Simulation summary

- a-In–Ga–Zn–O with cation ratio In:Ga:Zn = 3:1:2, nearest metal to an H on metal at interstitial H (charge -1): HSE06 ΔSCF on r2SCAN geometries (remark: not checked against measurements; a learned potential made the glass; some sites include a lasting rearrangement of the glass; most sites probably have a lower form) site-to-site variation (1σ) in the In 3d core-level shift across the 10 sites where the atom in question is In 0.19 eV
- indium gallium oxide (amorphous, 1 In per 5 Ga), metal with a share of the trapped electrons at interstitial H (charge -1; with two electrons trapped on metals): HSE06 ΔSCF on r2SCAN geometries (remark: not checked against measurements; a learned potential made the glass; some sites may ionize in a larger cell; most sites include a lasting rearrangement of the glass; most sites are probably less stable than at charge +1) site-to-site variation (1σ) in the In 3d core-level shift across the 23 sites where the atom in question is In 0.20 eV
- low-density amorphous structure of InGaZnO₄ at 4.75 grams per cubic centimetre, metal with a share of the trapped electrons at interstitial H (charge -1; with two electrons trapped on metals): HSE06 ΔSCF on r2SCAN geometries (remark: not checked against measurements; a learned potential made the glass; some sites may ionize in a larger cell; some sites include a lasting rearrangement of the glass; most sites are probably less stable than at charge +1) site-to-site variation (1σ) in the In 3d core-level shift across the 33 sites where the atom in question is In 0.37 eV